Formula & Space group & Case & Theory & Remark & Semilocal ionisation energy [eV] & Semilocal electron affinity [eV] \\
\hline
rhombohedral Ba3Sr4O7 (01-114) surface & R-3m & atoms: as cut & r2SCAN+rVV10 & - & 4.21 & 1.20 \\
rhombohedral Mg3TeO6 (01-12) surface & R-3 & atoms: as cut & r2SCAN+rVV10 & - & 5.52 & 1.45 \\
antifluorite Mg2Ge (111) surface & - & atoms: as cut & DFT-r2SCAN & - & 2.94 & 2.49 \\
monoclinic Cu2ZnSiTeS3 (221) surface & Cm & - & r2SCAN+rVV10 & from the mean of two faces 0.3 eV apart & 5.19 & 3.90 \\
orthorhombic BaCaPb (010) surface & Pnma & - & r2SCAN+rVV10 & - & 3.29 & 2.81 \\
Ruddlesden-Popper Ba2ZrO4 & I4/mmm & (001) surface & r2SCAN+rVV10 & - & 4.01 & 0.40 \\
HfSiO4 & I41/amd & (100) surface, against: Si & r2SCAN+rVV10 & - & 8.33 & 2.31 \\
Ga2AlAsTe3 & Cm & (010) surface & r2SCAN+rVV10 & a learned potential puts a cut that couldn't be used 0.11 J/m² lower & 5.38 & 4.51 \\
orthorhombic ZnGeN2 (010) surface & Pna2_1 & - & r2SCAN+rVV10 & - & 6.33 & 4.03 \\
orthorhombic CdAsP (100) surface & Pna2_1 & - & r2SCAN+rVV10 & - & 4.83 & 3.44 \\
cubic La3YO6 (111) surface & Ia-3 & - & r2SCAN+rVV10 & - & 5.27 & 1.90 \\
orthorhombic Mg2HgS3 (110) surface & Cmc2_1 & - & r2SCAN+rVV10 & - & 6.65 & 4.23 \\